Calculated properties

| formula | space group | system | theory | remark | result |
|---|---|---|---|---|---|
| Zr₂N₂O | P1 | uniaxially strained by -3% along [001] | CHGNet 0.3.0 (machine-learned potential) | - | energy relative to the unstrained structure 3.777 meV per atom; tension-positive uniaxial stress -3.126 GPa |
| ScAlN2 | P-3m1 | -0.75% biaxial strain in the (0001) plane | GGA-PBEsol | - | energy relative to the unstrained structure 2.072 meV per atom; mean in-plane stress σ_∥ (positive = tensile) -4.364 GPa |
| CoRu₅Mo₂ | Amm2 | biaxially strained by +2% in the (010) plane | MACE-MPA-0 (machine-learned potential) | - | energy relative to the unstrained structure 18.68 meV per atom; mean in-plane stress σ_∥ (positive = tensile) 10.33 GPa |
| In₄PAs₃ | Cmm2 | biaxially strained by +1.2% in the (100) plane | PET-OMAD-S+D3(BJ) (machine-learned potential) | - | energy relative to the unstrained structure 2.608 meV per atom; mean in-plane stress σ_∥ (positive = tensile) 1.310 GPa |
| Pt₃TeS₂Se₃ | - | sheet, strained +1% along both in-plane axes | MACE-MPA-0 (machine-learned potential) | - | energy relative to the unstrained structure 2.022 meV per atom; avg. in-plane σ_2D (tension > 0) 0.811 N/m |
| Ru₃MoZr₂Si₃ | Amm2 | uniaxially strained by +1% along [100] | PET-OMat-S (machine-learned potential) | - | energy relative to the unstrained structure 0.756 meV per atom; tension-positive uniaxial stress 1.542 GPa |
| Ti₂MgO₄ spinel | Fd-3m | under biaxial strain of -2.4% in the (001) plane, other dimensions fixed | PET-OMat-S (machine-learned potential) | - | energy relative to the unstrained structure 14.13 meV per atom; mean in-plane stress σ_∥ (positive = tensile) -8.713 GPa |
| ZnGaInO₄ | R3m | uniaxially strained by -1.5% along [0001], zero transverse strain | PET-OMat-S (machine-learned potential) | - | energy relative to the unstrained structure 2.009 meV per atom; tension-positive uniaxial stress -3.582 GPa |
| Pb2ZrTiO6 | R3m | -1.6% biaxial strain in the (0001) plane | CHGNet 0.3.0 (machine-learned potential) | - | energy relative to the unstrained structure 4.712 meV per atom; mean in-plane stress σ_∥ (positive = tensile) -3.525 GPa |
| P₂Se₃ | - | sheet, in-plane uniaxial ε = +1%, ⊥ shortest lattice translation | PET-OMAD-S (machine-learned potential) | - | energy relative to the unstrained structure 0.472 meV per atom; 2D uniaxial stress σ (positive in tension) 0.329 N/m |
| Zr₂SSeTe₂ | P3m1 | uniaxially strained by +1% along [1-100] | PBE+D3(BJ) | - | energy relative to the unstrained structure 0.622 meV per atom; tension-positive uniaxial stress 0.777 GPa |
| CoFeGeSi | P2₁ | biaxially strained by +0.5% in the (001) plane | PET-OMat-S (machine-learned potential) | - | energy relative to the unstrained structure 0.536 meV per atom; mean in-plane stress σ_∥ (positive = tensile) 1.467 GPa |
| W₅Si₃ | I4/mcm | uniaxially strained by -1% along [001] | PET-OMAD-S (machine-learned potential) | - | energy relative to the unstrained structure 1.495 meV per atom; tension-positive uniaxial stress -3.451 GPa |
| Mo₃W₂ | C2/m | uniaxially strained by +1.5% along [100], zero transverse strain | EAM (force field) | - | energy relative to the unstrained structure 5.300 meV per atom; tension-positive uniaxial stress 7.054 GPa |
| cubic WO₃ | - | biaxially strained by +0.8% in the (111) plane | GGA-PBEsol | - | energy relative to the unstrained structure 1.415 meV per atom; mean in-plane stress σ_∥ (positive = tensile) 2.404 GPa |
| Pb₃SSe₂ | C2/m | under biaxial strain of +3.6% in the (001) plane, other dimensions fixed | SevenNet-0 (machine-learned potential) | - | energy relative to the unstrained structure 21.10 meV per atom; mean in-plane stress σ_∥ (positive = tensile) 3.058 GPa |
| LiNbO3-type SnMgO₃ | - | uniaxially strained by -3% along [0001] | GGA-PBE | - | energy relative to the unstrained structure 6.537 meV per atom; tension-positive uniaxial stress -6.054 GPa |
| LaLuO3 | P3m1 | +2% uniaxial strain along [0001], other dimensions held | r²SCAN | - | energy relative to the unstrained structure 2.212 meV per atom; tension-positive uniaxial stress 2.998 GPa |
| Bi7As3 | Cm | -1% biaxial strain in the (010) plane | LDA | - | energy relative to the unstrained structure 1.580 meV per atom; mean in-plane stress σ_∥ (positive = tensile) -0.817 GPa |
| TiNbO4 | I-4m2 | -0.8% uniaxial strain along [110] | MACE-MPA-0 (machine-learned potential) | - | energy relative to the unstrained structure 0.344 meV per atom; tension-positive uniaxial stress -1.109 GPa |
| ZrTi2O6 | C2 | +1.5% biaxial strain in the (100) plane | CHGNet 0.3.0 (machine-learned potential) | - | energy relative to the unstrained structure 1.055 meV per atom; mean in-plane stress σ_∥ (positive = tensile) 0.712 GPa |
| BaMnPAs | I4/mmm | -1.6% biaxial strain in the (110) plane | GGA-PBEsol | doubtful | energy relative to the unstrained structure 5.574 meV per atom |
| Tl₂As₂SnS₆ | P-3 | biaxially strained by +1.2% in the (0001) plane | r²SCAN | - | energy relative to the unstrained structure 2.506 meV per atom; mean in-plane stress σ_∥ (positive = tensile) 1.319 GPa |
| MoWO₆ | - | sheet, strained -2% along both in-plane axes | r²SCAN | doubtful | energy relative to the unstrained structure 11.37 meV per atom |
| TiNbPb₂O₆ | P4/mmm | uniaxially strained by +2% along [110] | MACE-MPA-0 (machine-learned potential) | - | energy relative to the unstrained structure 2.757 meV per atom; tension-positive uniaxial stress 3.354 GPa |
| AlGaN₂ | P3m1 | biaxially strained by +0.75% in the (11-20) plane | PET-OMat-S (machine-learned potential) | - | energy relative to the unstrained structure 1.481 meV per atom; mean in-plane stress σ_∥ (positive = tensile) 2.856 GPa |
| β-Sn₃N₄ | - | biaxially strained by -1% in the (11-20) plane | GGA-PBE | - | energy relative to the unstrained structure 1.890 meV per atom; mean in-plane stress σ_∥ (positive = tensile) -1.688 GPa |
| Sn₄Ge₉Si₃ | Cm | under biaxial strain of -3% in the (100) plane, other dimensions fixed | TPSS | - | energy relative to the unstrained structure 22.27 meV per atom; mean in-plane stress σ_∥ (positive = tensile) -4.967 GPa |
| Ga5AlP4As2 | Cm | -4.5% biaxial strain in the (100) plane, other dimensions held | PET-OMat-S+D3(BJ) (machine-learned potential) | - | energy relative to the unstrained structure 52.08 meV per atom; mean in-plane stress σ_∥ (positive = tensile) -9.726 GPa |
| SnZnTi₆ | P-6m2 | biaxially strained by -0.5% in the (11-20) plane | GGA-PBE | - | energy relative to the unstrained structure 0.530 meV per atom; mean in-plane stress σ_∥ (positive = tensile) -0.975 GPa |
| Zn₂CdMg₃O₆ | Cm | biaxially strained by -1.2% in the (001) plane | PBEsol+D3 | - | energy relative to the unstrained structure 1.780 meV per atom; mean in-plane stress σ_∥ (positive = tensile) -1.923 GPa |
| pre-perovskite TiPbO₃ | - | biaxially strained by -0.75% in the (110) plane | r²SCAN | doubtful: it includes the strain energy of another functional's geometry | energy relative to the unstrained structure -1.122 meV per atom |